Computed values

Calculations on scheelite-type ReRbO4 (biaxial ε∥ = +1%, (100) plane) with r²SCAN yield a volume of 19 Å³/atom.

With rSCAN, we obtain for Au7Ge (Fm-3m, No. 225) (remark: doubtful) a density of states within about 0.2 eV of the Fermi level of 0.299 states/eV per atom.

With PET-MAD-S 1.6 (machine-learned potential), we obtain for BiAg3Ca3P2 (P-6, No. 174) (remark: without LO-TO splitting) a highest zone-center phonon frequency of 236 cm-1.

Calculations on Hf3Ga2 (P4/mbm) (+3% biaxial strain in the (001) plane) with r²SCAN (remark: doubtful) yield an energy relative to the unstrained cell of 6.935 meV/atom.

With r²SCAN, we obtain for Ti2ZrBa3O9 (Pmm2, No. 25) (at 3 gigapascals) a volume of 13 Å³/atom.

With HSE, we obtain for AlCoRuV (P4mm, No. 99) (remark: doubtful: it includes the strain energy of another functional's geometry) a formation energy of -0.6 eV/atom.

Calculations on ZnCoTa2 (P4/mmm, No. 123) with r²SCAN yield a density of 13.62 g/cm³, a mean distance to the nearest neighbour of 2.678 Å, a lattice constant a of 2.795 Å, a lattice constant c of 7.584 Å and a mean distance from the Ta site to its 14 nearest neighbours of 2.897 Å.

Calculations on SnAuAg (F-43m, No. 216) with DFT-LDA yield a bulk modulus of 103 GPa.